{"formula": "Ba2ZnWO6", "sg": "Fm-3m", "xc": "r2SCAN", "absorption edge at α = 10 μm⁻¹ [eV]": 3.792, "optical reflectance for 589 nm light [%]": 15.90, "n(589 nm)": 2.326, "absorption index k at 589 nm": 0.000, "n(193 nm)": 2.112, "absorption index k at 193 nm": 0.500}
{"formula": "Sc₂VAsO₈", "sg": "Amm2", "xc": "GW (G₀W₀@PBEsol)", "absorption edge at α = 10 μm⁻¹ [eV]": 6.158, "optical reflectance for 589 nm light [%]": 9.406, "n(589 nm)": 1.885, "absorption index k at 589 nm": 0.000, "n(193 nm)": 2.614, "absorption index k at 193 nm": 0.382}
{"formula": "As₄Se₂S₃", "sg": "C2/c", "xc": "MGGAC", "absorption edge at α = 10 μm⁻¹ [eV]": 2.220, "optical reflectance for 589 nm light [%]": 30.61, "n(589 nm)": 3.451, "n(193 nm)": 2.040, "absorption index k at 193 nm": 1.748}
{"formula": "Pb₂ScBiSn₂O₉", "sg": "Cmmm", "case": "on the lattice of Ba2ScBiSn2O9", "xc": "HSE06", "absorption edge at α = 10 μm⁻¹ [eV]": 3.738, "optical reflectance for 589 nm light [%]": 18.66, "n(589 nm)": 2.521, "absorption index k at 589 nm": 0.000, "n(193 nm)": 2.310, "absorption index k at 193 nm": 1.518}